Computed values

HSE06 (partly with r²SCAN force constants) + T-matrix and Boltzmann transport run on cubic BAs [F-43m], Co on B's site, charge -1, 3 unpaired electrons, no free-carrier scattering (remark: the same calculation in r2SCAN missed its lab check on dopants that give free carriers; leaves out scattering by the defect's spin or reorientation; from a small supercell, whose images affect the defect strongly) finished: critical defect concentration for a 10% drop in κL at 300 K = 4e+17 cm^-3, critical defect concentration for a 50% drop in κL at 300 K = 4.6e+18 cm^-3
PBEsol run on Ga5 Zr3 [Cmcm, no. 63], r²SCAN meta-GGA geometry, axes labelled c, a, b from longest to shortest finished: ⟨vF⟩ = 4.26 ×10⁵ m/s
a collision-limit estimate on PBE0-D3(BJ) run on the gas-phase reaction Sb(OH)3 → Sb(OH)2 + OH (remark: not checked against measurements) finished: log10 of the upper limit to the high-pressure-limit rate constant (s⁻¹) at 200 °C = -22.3, log10 of the upper limit to the high-pressure-limit rate constant (s⁻¹) at 300 °C = -15.3, log10 of the upper limit to the high-pressure-limit rate constant (s⁻¹) at 400 °C = -10.4
RPBE on rescaled r²SCAN geometries run on Al1 Ir1 [Pm-3m, no. 221], self-supporting film (orientation (110), thickness 0.21 nm), 1 atom thick, at 300 K, current in the [1-10] direction (remark: not checked against measurements) finished: ballistic conductance per unit width at E − EF = -0.2 eV = 4.16 G₀/nm, ballistic conductance per unit width at E − EF = -0.1 eV = 4.05 G₀/nm, ballistic conductance per unit width at E − EF = +0.1 eV = 3.94 G₀/nm, ballistic conductance per unit width at E − EF = +0.2 eV = 3.97 G₀/nm
HSE06 on r²SCAN geometries run on amorphous Ga-Zn oxide (Ga:Zn = 1:1), metal with the most spin at an O vacancy holding one H (charge 0; with one electron trapped on metals) (remark: not checked against measurements; a learned potential made the glass; this method's Ga and In couplings were 30 to 70% too small in two measured radicals; the isotropic part lacks core polarization; such forms are almost never the stable ones; some sites may ionize in a larger cell) finished: isotropic ⁶⁹Ga hyperfine coupling (mean over 16 sites where that is Ga) = 2125 MHz, isotropic ⁶⁹Ga hyperfine coupling (lowest of 16 sites where that is Ga) = 693 MHz, isotropic ⁶⁹Ga hyperfine coupling (highest of 16 sites where that is Ga) = 3819 MHz, scatter (1σ) of the isotropic ⁶⁹Ga hyperfine coupling (over 16 sites where that is Ga) = 913 MHz
PBEsol + Landauer transport run on Zn at the (10-12)[1-210] symmetric tilt grain boundary in hcp Ru, substituting for Ru, 5.84 solute atoms per nm² (remark: the same calculation in r2SCAN missed its lab check on pure metals' clean boundaries; may not be converged) finished: ΔRA relative to the clean boundary = 0.173 fΩ m², area-normalized resistance = 0.717 fΩ m², mean electron reflection probability = 55.4 %, Landauer–Büttiker conductance per unit area = 0.7727 ×10¹⁵ S/m²
ωB97M(2)//PBE0-D3(BJ) run on gas-phase reaction Mo(C2H4)(CO)5 → Mo(CO)5 + C2H4 (remark: this method missed its lab check) finished: enthalpy of bond dissociation at 298 K = 128.7 kJ/mol
HISS run on an O vacancy with added F near the interface of amorphous HfO2 on amorphous InGaZn4O7, 0.6 Å into the amorphous InGaZn4O7 from interface 1 (remark: one site in one model; a nearby site is lower; a lower state of another sort isn't counted; includes a wider rearrangement of the stack; a lower structure may be missing; not checked against measurements) finished: reaction energy of passivation with F2 as the atomic reservoir, EF at midgap of amorphous InGaZn4O7 (negative if exothermic) = -3.23 eV, energy change on passivation from HF, evolving 1/2 H2, with the Fermi level at midgap of amorphous InGaZn4O7 (exothermic < 0) = -0.19 eV
rev-vdW-DF2//r²SCAN+rVV10 run on N adsorbed on clean Cu(110), coverage 1.4 nm⁻², removal of one surface atom as Cu(g), in-plane supercell area: 0.72 nm2 (remark: not checked against measurements; an upper bound) finished: removal energy of the most easily removed site found, with surface species providing any ligands = 4.00 eV
binary-encounter-Bethe (BEB) theory on Hartree-Fock orbitals with an ωB97M-V threshold run on gaseous VOCl, name: chlorooxovanadium (remark: not checked against measurements; Hartree-Fock's electronic state may differ from DFT's) finished: electron-impact TICS at 10 eV = 0.0281 Å², electron-impact TICS at 12 eV = 0.166 Å², electron-impact TICS at 15 eV = 1.07 Å², electron-impact TICS at 20 eV = 2.87 Å², electron-impact TICS at 30 eV = 5.19 Å², electron-impact TICS at 50 eV = 7.16 Å²
RPBE run on the bcc W(110) / 7 O atoms per nm² / bcc W(110) junction, listed from the bottom up, close-packed rows parallel (remark: the same calculation in r2SCAN missed its lab check; an idealized interface) finished: work of separation for the easiest cleavage plane = 2.94 J m⁻²
r²SCAN+rVV10 run on Ruddlesden-Popper Sr3Ti2O7 supercell (2 f.u.) containing 2 K on the Sr sublattice and 2 Ta on the Ti sublattice, most favorable arrangement found, C2 symmetry, no external stress (remark: not checked against measurements) finished: average bond length dav of K = 2.764 Å, minimum bond length around K = 2.576 Å, effective CN of K atoms = 8.8, largest potassium shift from the ideal position = 0.14 Å, average bond length dav of Sr = 2.702 Å, minimum bond length around Sr = 2.513 Å
ωB97M-V/SMD//B3LYP-D4 run on third transition state in the aqueous cleavage of the Si-N bond of SiF2-NH in the ring SiF2NH(SiH2NH)2 (a cluster model of silicon nitride) by OH⁻, 3 further explicit waters, etchant at 1 mol/L, associative path; at this point: Si-N breaks and H transfer finished: Wiberg bond order between the central Si and the leaving N = 0.32, IAO charge on the central Si atom = 1.87 e, intrinsic atomic orbital (IAO) charge of the departing nitrogen = -0.97 e
ωB97M-V/SMD//B3LYP-D4 run on aqueous cleavage of the Si-N bond of Si(NH2)2F-NHSiH3 (a cluster model of silicon nitride) by acetic acid, with 3 extra explicit water molecules and 1 M etchant, via an associative route (remark: this method missed its lab check) finished: product-complex free energy at 25 °C, referenced to the free reactants = -40.2 kJ/mol
r²SCAN run on a-InGaZnO (In:Ga:Zn = 1:4:1), O atom (bonded to 1 In and 2 Ga; 3.16 Å from the defect) at an O vacancy holding one H (charge +1; as H on metal; the missing O was bonded to 3 Ga; nearest metals Ga at 1.8 Å, Ga at 2.0 Å, Ga at 2.2 Å, Ga at 3.1 Å and Zn at 3.1 Å) (remark: not checked against measurements; a learned potential made the glass; without the cell's charged background, about 0.2 eV higher per unit of positive charge; with the core hole its sign may differ) finished: initial-state ΔBE(O 1s) vs. the O mean in the defect-free film = 0.46 eV, initial-state O 1s core-level binding energy shift relative to the same atom in the defect-free structure = -0.01 eV
PBEsol run on sulfur at the Σ9 (114)[1-10] symmetric tilt grain boundary in fcc rhodium, 1 solute atom per 1.23 nm² (remark: the same calculation in r2SCAN missed its lab check) finished: E_seg at the most favorable segregation site, relative to a substitutional site in bulk Rh (negative if bound) = -0.95 eV
optB88-vdW//rev-vdW-DF2 run on the reaction SiH2N(C(CH3)(NCH(CH3)2))(CH(CH3)2)* → iPr-amd* + SiH2* on Ni-terminated δ-Ni2Si(100) (axes b < a < c), iPr-amd: N,N'-diisopropylacetamidinate (remark: the same calculation in rev-vdW-DF2 missed its lab check) finished: Ea from the adsorbed reactant = 0.50 eV
r²SCAN+rVV10 run on α-cristobalite SiO2(101) terminated by 4.9 non-geminal single silanol groups per nm², reaction O-H* + GaEt3 → O-GaEt2* + C2H6 (first ligand exchange), 1.63 nm² simulation cell finished: Bader charge of the reacting O atom at the transition state = -1.50 e, Bader charge of the reacting H atom at the transition state = 0.49 e, Bader charge of the reacting Ga atom at the transition state = 1.36 e, Bader charge of the reacting C atom at the transition state = -0.44 e
HSE06 on r²SCAN geometries run on a-InGaZnO (In:Ga:Zn = 4:1:1), O atom (bonded to 3 In and 1 Zn; 3.30 Å from the defect) at interstitial H (charge -1; as H on metal; nearest metals In at 1.8 Å, In at 2.0 Å, In at 2.4 Å, In at 3.2 Å and In at 3.6 Å) (remark: such values missed their lab check; a learned potential made the glass; the structure isn't a minimum in HSE06; usually not the lowest form at this charge; includes a lasting rearrangement of the glass) finished: ¹⁷O NMR quadrupolar coupling parameter C_Q = 2.99 MHz
HSE06 run on Si2N2O [Cmc21], P on Si's site, charge 0, spin 1/2, about C1 symmetry, nucleus: P with 1 O at 1.69 Å and 3 N at 1.70 to 1.81 Å, part of the defect and with the most spin (remark: this charge is never the stable one) finished: integrated spin magnetization in the atom's Voronoi volume = 0.462 electrons, local s-channel spin population (PAW-sphere projection) = 0.140 electrons, atomic p spin population ρp (PAW sphere) = 0.153 electrons, atomic d spin population ρd (PAW sphere) = 0.038 electrons
r²SCAN+rVV10 with PBEsol's Born charges and ε∞ run on anatase TiO2 with 2 Er for Ti and 1 O vacancy in 8 formula units, lowest arrangement found, stress-free, space group P1, the ideal anatase cell's axes a ≤ b, single domain at 0 K and fixed strain (remark: this method missed its lab check; the anatase cell is probably only metastable; the anatase cell is partly reconstructed) finished: effective dielectric constant along the b axis over a ±1 MV/cm field range = 23.1, change in b-axis polarization from 0 to 1 MV/cm, for the stiffer sign of the field = 1.91 μC/cm2, energy storage density at 1 MV/cm along b, in the stiffer direction = 0.92 J/cm³, electric-field-induced polarisation under 1 MV/cm in the more polarisable sense of the b axis = 1.99 μC/cm2, energy storage density at 1 MV/cm along b, in the softer direction = 1.03 J/cm³
r²SCAN+rVV10 run on Si30B8O72 glass (a borosilicate with cation ratio B:Si = 4:15), reaction B-O + HF → B-F + H-O of one molecule with one B-O bond, one typical site, d(B–O) = 1.36 Å, ∠B–O–Si = 125°, attacked B coordination 3 O, leaving O coordination 1 B + 1 Si (remark: this method missed its lab check on reaction energies; the glass is a bond-switching model; the attacked bond doesn't fully break) finished: reaction free energy ΔG (T = 25 °C, p = 1 bar for each gas) = 0.05 eV, reaction free energy ΔG (T = 400 °C, p = 1 bar for each gas) = 0.63 eV, reaction free energy ΔG (T = 900 °C, p = 1 bar for each gas) = 1.38 eV
r²SCAN run on amorphous indium gallium oxide with an atomic In:Ga ratio of 1:5, O atom (bonded to 3 Ga; 2.58 Å from the defect) at an O vacancy (charge 0; the missing O was bonded to 3 Ga; nearest metals Ga at 1.5 Å, Ga at 1.6 Å, Ga at 2.2 Å, Ga at 3.5 Å and Ga at 3.9 Å) (remark: not checked against measurements; a learned potential made the glass; with the core hole its sign may differ) finished: initial-state ΔBE(O 1s) vs. the O mean in the defect-free film = 1.15 eV, initial-state O 1s core-level binding energy shift relative to the same atom in the defect-free structure = 0.39 eV
r²SCAN run on C1 W2 [P-31m, no. 162], V_W–H complex, 3 W and 1 C around the hydrogen atom finished: nearest H–W separation = 1.79 Å, nearest H–C separation = 2.18 Å, off-center displacement of H from the vacancy at the nearest ideal W site = 1.49 Å
HSE06-D3(BJ)//r²SCAN+rVV10 run on amorphous Si3N4 with 4.3 NH2 and 4.3 NH per nm², inhibitor layer of benzoic acid (bound by PhCOOH + NH2* → C7H5O2* + NH3), 1.16 nm² cell (remark: r2SCAN+rVV10 missed its lab check on layers' densities and losses; one patch of a glass that a learned potential made; the slab has a lower form) finished: incremental reaction energy per molecule from 0 to 0.9 molecules per nm² = -0.96 eV, incremental reaction energy per molecule from 0.9 to 1.7 molecules per nm² = -0.82 eV, incremental reaction energy per molecule from 1.7 to 2.6 molecules per nm² = -0.82 eV, incremental reaction energy per molecule from 2.6 to 3.4 molecules per nm² = -0.80 eV, incremental reaction energy per molecule from 3.4 to 4.3 molecules per nm² = -0.56 eV
r²SCAN on HSE06 geometries run on α-quartz GeO2 [P3121], vacancy of O next to interstitial H, charge 0, spin 1/2, about C1 symmetry, nucleus: O with 2 Ge at 1.73 to 1.78 Å, 3.97 Å from the atom with the most spin (remark: this charge is never the stable one) finished: e²qQ/h for ¹⁷O = -6.66 MHz, integrated spin magnetization in the atom's Voronoi volume = 0.063 electrons
optB88-vdW//rev-vdW-DF2 run on elementary step AlH(CH3)2* + RhCl(CO)2* → AlH(CH3)2Cl* + Rh(CO)2* on Al/Rh-terminated RhAl(110) (remark: this method puts whole depositions too far uphill; a bond is so stretched that an adsorbate may be little more than its pieces) finished: energy change of the surface reaction, each species adsorbed on its own = -0.74 eV
r²SCAN on r²SCAN+rVV10 geometries run on bare C54-TiSi2(001), C atom (bonded to 2 O and C, and to Si of the surface) of intact adsorbed acetic acid, coverage 0.64 per nm² (remark: the thin slab distorts; the surface is metastable, as it has a lower form) finished: Bader charge on C in the ground state = 0.37 e, C Bader charge (core-hole state, incl. hole charge) = -0.29 e, adsorbate Bader electron gain in the core-hole state (overstates charge transfer) = 0.48
rev-vdW-DF2 run on the reaction Al(CH3CH(CH2)CH3)2(CH3O)* → Al(CH3CH(CH2)CH3)(CH3O)* + CH3CH(CH2)CH3* on Al-terminated Al3Ta(110) (remark: the path may not begin at the reactant's pose) finished: transition-state Al–C bond length for the bond being broken = 2.45 Å, TS imaginary mode frequency with a frozen slab (absolute value) = 33 1/cm, net atomic Bader charges summed over the adsorbate in the transition state = -0.88 e, ZPE difference between transition state and initial state = 0.02 eV
ωB97X-D3(BJ) run on gaseous Rh(MeCp), name: (methylcyclopentadienyl)rhodium finished: distance from the Rh centre to the nearest ligand C atom = 2.247 Å, maximum centre-to-ligand Rh–C distance = 2.253 Å
HSE06 on r²SCAN geometries run on InGaZnO4 (amorphous, low density, 4.75 g/cm³), In atom (bonded to 5 O; 3.41 Å from the defect) at an O vacancy (charge +2; the missing O was bonded to 2 In and 1 Ga; nearest metals Ga at 1.7 Å, In at 2.5 Å, In at 2.7 Å, Zn at 3.1 Å and In at 3.4 Å) (remark: such values missed their lab check, which had only other elements; a learned potential made the glass) finished: ¹¹⁵In NMR quadrupolar coupling parameter C_Q = -188 MHz
harmonic transition-state theory on r²SCAN+rVV10//rev-vdW-DF2 run on the reaction SiCl* → Cl* + Si* on Si-terminated tetragonal WSi2(112) (remark: the same calculation in rev-vdW-DF2 missed its lab check on barriers) finished: 200 °C forward rate constant, log10(k/s⁻¹) = 8.5, 300 °C forward rate constant, log10(k/s⁻¹) = 9.2, 400 °C forward rate constant, log10(k/s⁻¹) = 9.7, log10 kb (s⁻¹ per site, unit coverages) at 300 °C = 3.9